DFT results

Task: estimate the DFT (r2SCAN) result for Ruddlesden-Popper Sr3Fe2O6 (remark: not the ground state).
Answer: cell volume per atom 14 Å³ per atom

Q: What does LDA+SOC give for rhombohedral BeHgS2 (No. 160) (remark: doubtful: it includes the strain energy of another functional's geometry)?
A: The heat of formation is -0.6 eV atom⁻¹.